crystal & symmetry & theory & result \\
\hline
In$_{2}$Ti$_{10}$N$_{9}$ & R$\bar{3}$m & r2SCAN & magnetization M 0.00 Bohr magnetons per atom \\
LiBa2WO6 & Fm-3m & r2SCAN & formation energy from the elements -2.62 eV atom⁻¹ \\
Na3CaCuMo3O12 & Ia-3 & HSE06 & calculated minimum direct band gap 2.70 eV; calculated SOC-corrected band gap 2.67 eV \\
BaMgSi & P4/nmm & PBEsol & bulk elastic modulus 37 GPa \\
VNiB$_{3}$ & I4$_{1}$/amd & r2SCAN & magnetization M 0.00 Bohr magnetons per atom \\
Cs$_{2}$NiAs$_{2}$ & Cmcm & HSE06 & calculated minimum direct band gap 1.83 eV; calculated SOC-corrected band gap 1.57 eV \\
Mg4VO4N & I4/mmm & a learned potential, on a structure that the potential relaxed and DFT didn't & MLIP-relaxed volume (no DFT relaxation) 9.16 Å³ per atom; MLIP formation energy (MLIP-relaxed structure, no DFT relaxation) -2.627 eV atom⁻¹; energy relative to competing phases from a machine-learning potential, on a geometry optimized with the potential but not with DFT 111 meV atom⁻¹ \\
tiemannite (mercuric selenide) & - & r2SCAN+rVV10 & magnetization M 0.00 Bohr magnetons per atom \\